{"formula": "an isolated pair of neutral Cd and Hf atoms", "case": "lowest electronic state found, relative to the separate atoms", "xc": "scalar-relativistic CCSD(T)", "remark": "not checked against measurements; lacks spin-orbit coupling, which matters here", "interaction energy (1.8 Å apart) [eV]": 10.71, "interaction energy (2 Å apart) [eV]": 4.765, "interaction energy (2.2 Å apart) [eV]": 2.184, "interaction energy (2.4 Å apart) [eV]": 0.748, "interaction energy (2.6 Å apart) [eV]": 0.118, "interaction energy (2.8 Å apart) [eV]": -0.124}
{"formula": "amorphous InGaZnO4 of low density (4.75 g/cm³)", "case": "O atom (bonded to 2 Ga and 1 Zn; 2.97 Å from the defect) at interstitial H (charge -1; as a hydroxyl; nearest metals Ga at 2.4 Å, Zn at 2.6 Å, In at 2.6 Å, Ga at 3.0 Å and Ga at 3.1 Å)", "xc": "r²SCAN", "remark": "not checked against measurements; a learned potential made the glass; metals trap two of the electrons, and in HSE06 such forms are almost never as stable as charge +1; includes a lasting rearrangement of the glass; without the cell's charged background, about 0.2 eV higher per unit of positive charge; with the core hole its sign may differ", "initial-state O 1s binding-energy shift (relative to its element's mean in the defect-free film) [eV]": -0.41, "initial-state O 1s binding-energy shift (relative to the same atom without the defect) [eV]": 0.35}